DFT results

crystal, symmetry, system, method, remark, result
iPr-amd adsorbed on Si-terminated NiSi2(111), -, "iPr-amd: N,N'-diisopropylacetamidinate", rev-vdW-DF2, -, net adsorbate charge (Bader partitioning of the electron density) -0.87 e; adsorption-induced work function shift Δφ for a surface area of 1.54 nm² per adsorbate -1.12 eV; highest adsorbate normal-mode frequency (harmonic approximation) 3124 cm⁻¹
Ru(PhEt)(chd) adsorbed on Ru(0001) precovered with 5.0 O per nm², -, "1.59 nm² cell, PhEt: ethylbenzene, chd: 1,3-cyclohexadiene", rev-vdW-DF2, this method missed its lab check on clean surfaces, Ead (negative = bound) -1.82 eV; adsorption energy penalty vs. the clean surface (positive = weaker binding) 0.12 eV
Si(100)-2×1 with the dangling bond of every dimer atom saturated by one H, -, "etch step (*O)(*Si)(*SiH)SiH + HCl(g) → (*O)(*SiH)SiHCl + *SiH (HCl breaking the Si-Si back bond; O inserted in one of its back bonds), 1.18 nm² supercell", HSE06-D3(BJ)//r2SCAN+rVV10 with a ωB97M-V cluster correction, not checked against measurements, energy of adsorption before reaction (negative = favourable) -0.19 eV; energy of reaction (infinitely separated reactants to product) -0.98 eV
CaHg2, P6/mmm, r2SCAN structure, HSE06 hybrid DFT, -, mean Fermi velocity vF 10.1 ×10⁵ m/s
"hydroxylated monoclinic HfO2(-111), with 2.3 terminal OH and 2.3 bridging OH per nm²", -, "O atom (bonded to C, and to Hf of the surface; O-C 1.17 Å, O-surface Hf 2.52 Å; one of 2 alike) of intact adsorbed Mo(CO)6, coverage 0.76 per nm²", HSE06 ΔSCF on r2SCAN+rVV10 geometries, not checked against measurements; a bond of the surface opens, core-level O 1s binding-energy shift (relative to O bonded to C in gaseous hexacarbonylmolybdenum) -1.61 eV
SiGe (F-43m) at a substitutional Bi doping level of 7.3×10²⁰ cm⁻³ (Ge-site dopant fraction x = 3.12%), -, "non-SOC calculation, ordered alloy host at its undoped r2SCAN lattice constants, periodic neutral impurity array", HSE06 on r2SCAN geometries, not checked against measurements, rigid-band EF − E_CBM of the pure host at equal electron concentration 0.242 eV; D(EF) for rigid bands of the pure host at matched electron density 4.8e+21 per eV per cm³
beta-gallium oxide, C2/m, "niobium replacing gallium, charge +2, on the Ga site with 6 O at 1.94 to 2.07 Å, atom: Ga with 6 O at 1.91 to 2.16 Å, 3.1 Å from the defect", PBEsol ΔSCF on r2SCAN geometries, "such values missed their lab check, which had only other elements", Ga 2p BE shift referenced to the same crystallographic site in the pristine host 0.91 eV; Ga 2p binding energy minus its site-averaged value in the defect-free lattice 0.85 eV
bare W(110) substrate, -, "ordered monolayer of the phosphonic acid C6H7O3P (R-PO(OH)2 → RPO3* + H2, R = phenyl), 3.54 molecules/nm², 1 per cell", r2SCAN+rVV10 on rev-vdW-DF2 geometries, this kind of calculation missed its lab check; such changes were mostly too negative, work function change upon coating -1.91 eV
adsorbate-free W(110) against non-crystalline Si3N4 with 4.3 NH2 and 4.3 NH per square nanometre, -, "initial uptake of tetrakis(tert-butoxo)hafnium after the inhibitor butanal (100 Pa; a layer with a one-molecule gap in each cell wherever it stays), at 10 Pa precursor", transition-state theory on r2SCAN+rVV10 (no better than guessing on published processes), "this method missed its lab check on sticking probabilities; first steps on ideal surfaces, not a film's selectivity; one patch of a glass that a learned potential made; the slab has a lower form; this approach missed its lab check on selectivity; uptake on W(110) may be too high", log10 of the ratio of the uptake rate on W(110) to that on Si3N4 at 150 °C -7.2; log10 of the ratio of the uptake rate on W(110) to that on Si3N4 at 250 °C -6.7; log10 of the ratio of the uptake rate on W(110) to that on Si3N4 at 350 °C -5.7
boron nitride, F-43m, "twin lamella with a thickness of 3d (d = interplanar spacing) on (111), two-interface total", PBEsol on r2SCAN geometries, not checked against measurements, fault energy per unit area 155 mJ/m²
rutile GeO2, P42/mnm, "vacancy of Ge, charge -1, spin 1/2, about Cs symmetry, nucleus: Ge with 6 O at 1.85 to 1.93 Å, 2.7 Å from the atom with the most spin", HSE06 hybrid DFT, the state is in doubt, ⁷³Ge quadrupolar coupling constant 12.5 MHz; EFG asymmetry parameter η 0.37; local spin population from Voronoi analysis -0.001 electrons; site-projected net spin of s character (PAW sphere) -0.001 electrons; l = 1 component of the spin population in the atom's PAW sphere -0.001 electrons
"monolayer MoS2, with one top S in 16 missing", -, "etch step Cl2(g) → Cl (held as an anion, near the surface but with no covalent bond to it) + Cl (on 3 Mo) (Cl2 breaking its Cl-Cl bond), 1.40 nm² supercell", r2SCAN+rVV10, -, zero-point vibrational energy (ZPVE) contribution to the reaction energy from isolated reactants to product 0.04 eV